## non-polar orthorhombic (Pbcn) HfO2 with N on 3.12% of the anion sites and F on 3.12% of the anion sites, stress-free, Hf32O60N2F2 cell
r2SCAN+rVV10 results
effective coordination of Hf atoms: 5.8
average bond length of Hf: 2.082 angstrom
effective coordination of O atoms: 2.9
average bond length of O: 2.081 angstrom
effective coordination of N atoms: 3.0
average bond length of N: 2.038 angstrom

## o-Hf0.5Zr0.5O2 (Pca2₁, polar), clamped to the polar phase's (011) plane at -1% biaxial strain, in its own lowest orientation, one quasi-random Hf16Zr16O64 cell
r2SCAN+rVV10 results
effective coordination of Hf atoms: 6.8
average bond length of Hf: 2.127 angstrom
effective coordination of Zr atoms: 6.8
average bond length of Zr: 2.140 angstrom
effective coordination of O atoms: 3.4
average bond length of O: 2.132 angstrom

## non-polar orthorhombic (Pbcn) Hf0.5Zr0.5O2 with N on 1.56% of the anion sites and F on 1.56% of the anion sites, stress-free, one quasi-random Hf16Zr16O62NF cell
r2SCAN+rVV10 results
effective coordination of Hf atoms: 5.8
average bond length of Hf: 2.083 angstrom
effective coordination of Zr atoms: 5.7
average bond length of Zr: 2.095 angstrom
effective coordination of O atoms: 2.9
average bond length of O: 2.088 angstrom